Computed values

electron-induced heterolytic cleavage CHFBr → CHBr⁺ + F⁻ in the gas phase
functional: CCSD(T)//ωB97X-D3(BJ)
remark: not checked against measurements
thermodynamic energy threshold E_thr at 0 K: 10.36 eV

gas-phase dissociative electron attachment e⁻ + AlCl2(SMe) → AlCl2 + SMe⁻
functional: B2GP-PLYP-D3(BJ)//ωB97X-D3(BJ)
remark: not checked against measurements
thermodynamic energy threshold E_thr at 0 K: 2.02 eV

gas-phase dissociative ionization e⁻ + GaCl2(dmp) → GaCl2 + dmp⁺ (rearranged) + 2 e⁻, dmp: 3-dimethylaminopropyl
functional: B2GP-PLYP-D3(BJ)//ωB97X-D3(BJ)
remark: not checked against measurements
thermodynamic energy threshold E_thr at 0 K: 9.17 eV

dissociative electron ionisation of isolated Pt(OH) (products: Pt, OH⁺, 2 e⁻)
functional: r2SCAN-D4//ωB97X-D3(BJ)
remark: not checked against measurements; a ground state's spin is unsure
thermodynamic energy threshold E_thr at 0 K: 16.31 eV

gas-phase DEA channel SiH₃(CH=CH2) + e⁻ → SiH₃⁻ + C₂H₃
functional: CCSD(T)//ωB97X-D3(BJ)
remark: not checked against measurements
thermodynamic energy threshold E_thr at 0 K: 2.70 eV

dissociative electron capture by gaseous RuO₂F₂ to give RuOF₂⁻ and atomic oxygen
functional: ωB97M-V//ωB97X-D3(BJ)
remark: not checked against measurements; unsure, as CCSD(T) disagrees
thermodynamic energy threshold E_thr at 0 K: 0.57 eV

gas-phase dissociative electron attachment e⁻ + Sn(NHMe)4 → Sn(NHMe)3⁻ + NHMe
functional: ωB97M-V//ωB97X-D3(BJ)
remark: not checked against measurements
thermodynamic energy threshold E_thr at 0 K: 0.69 eV

gas-phase electron-impact dissociative ionization e + MnBr₂ → MnBr⁺ + Br + 2e
functional: r2SCAN-D4//ωB97X-D3(BJ)
remark: not checked against measurements
thermodynamic energy threshold E_thr at 0 K: 11.75 eV